optB88-vdW predicts that a neutral Mo interstitial in MoNbS4 (space group P-6m2) (24-atom cell, from the pure elements) (remark: doubtful: it includes the strain energy of another functional's geometry) has a formation energy E_f of 0.07 eV.

PET-MAD-S 1.6 (machine-learned potential) predicts that a neutral vacancy on the hafnium sublattice in MgHf (space group R-3m, #166) (Hf-rich environment, 32 atoms per supercell) has a formation energy E_f of 1.72 eV.